monoclinic HfO2 (P21/c), C on O's site next to Nb on Hf's site, charge 0, spin 1/2, on the O site with 4 Hf at a mean 2.20 Å, about C1 symmetry, nucleus: O with 1 Nb at 2.03 Å and 2 Hf at 2.08 to 2.13 Å, 2.73 Å from the atom with the most spin; PBEsol on HSE06 geometries (remark: this charge is never the stable one); isotropic ¹⁷O HFCC: -5.39 MHz; electron–nuclear dipolar coupling constant T for ¹⁷O (A∥ = A_iso + 2T): -3.18 MHz; ¹⁷O quadrupole coupling constant: -1.43 MHz; integrated spin magnetization in the atom's Voronoi volume: 0.019 electrons